1. trigonal TiCr<sub>2</sub>Ag<sub>2</sub>Se<sub>6</sub> in P-31m: DFT (PBEsol) lowest optical phonon at the zone centre (negative if imaginary) 18.41 cm⁻¹
2. tetragonal CuAgSc<sub>4</sub> in P4/mmm: DFT (PBEsol) lowest optical phonon at the zone centre (negative if imaginary) 74.22 cm⁻¹
3. SrNiSi in P213: SevenNet-0 (machine-learned potential) lowest optical phonon at the zone centre (negative if imaginary) 67.53 cm⁻¹
4. Rh2ZnGe in P4/mmm: SevenNet-l3i5 (machine-learned potential) lowest optical phonon at the zone centre (negative if imaginary) 52.48 cm⁻¹
5. orthorhombic ordered Hf<sub>0.5</sub>Ti<sub>0.5</sub>NiSi in Pmn2<sub>1</sub>: SevenNet-0 (machine-learned potential) lowest optical phonon at the zone centre (negative if imaginary) 91.54 cm⁻¹
6. Cd4SnS3Te2 in R3m: DFT (PBEsol) lowest optical phonon at the zone centre (negative if imaginary) 36.60 cm⁻¹
7. Cs₂TaBr₆ in P-3m1: DFT (PBEsol) lowest optical phonon at the zone centre (negative if imaginary) 38.76 cm⁻¹
8. tetragonal ZnMg<sub>2</sub>Ba<sub>3</sub> in P4/mmm: DFT (PBEsol) lowest optical phonon at the zone centre (negative if imaginary) 49.81 cm⁻¹
9. orthorhombic yttrium indium oxide: DFT (PBEsol) lowest optical phonon at the zone centre (negative if imaginary) 28.80 cm⁻¹
10. Ba3Zn2Ge4 in C2/m: PET-OMat-S (machine-learned potential) lowest optical phonon at the zone centre (negative if imaginary) 46.38 cm⁻¹
11. Cs2CdAsH in P21/m: PET-OMat-S (machine-learned potential) lowest optical phonon at the zone centre (negative if imaginary) 29.86 cm⁻¹
12. trigonal InCu<sub>2</sub>LaO<sub>4</sub> in P-3m1: DFT (PBEsol) lowest optical phonon at the zone centre (negative if imaginary) 29.53 cm⁻¹
13. ZrMn2B2 in I4/mmm: SevenNet-0 (machine-learned potential) lowest optical phonon at the zone centre (negative if imaginary) 158.0 cm⁻¹
14. orthorhombic Al<sub>8</sub>Rh<sub>2</sub>Fe in Immm: DFT (PBEsol) (remark: not the ground state) lowest optical phonon at the zone centre (negative if imaginary) 58.52 cm⁻¹
15. tetragonal Ru<sub>2</sub>LaSiAs in I4mm: DFT (PBEsol) lowest optical phonon at the zone centre (negative if imaginary) 118.4 cm⁻¹
16. orthorhombic Zn<sub>5</sub>Rh<sub>2</sub>La in Immm: PET-MAD-S 1.6 (machine-learned potential) lowest optical phonon at the zone centre (negative if imaginary) 55.13 cm⁻¹